Computed values

1. SnTiPb2O6 (Pmm2, #25), biaxially strained by -1.5% in the (001) plane: GGA-PBEsol cell volume per atom 13.1 Å^3/atom
2. SnGe7Si4 (Cm, #8): PET-OMat-S (machine-learned potential) frequency of the lowest Γ-point optical mode (negative values denote imaginary frequencies) 55.95 cm-1
3. InLiPCl (R3m, #160), at 8 GPa: PBE+D3(BJ) ΔV/V -19.57 %
4. Y5GaN6 (Cm, #8): GGA-PBE conduction-band effective mass 0.29 mₑ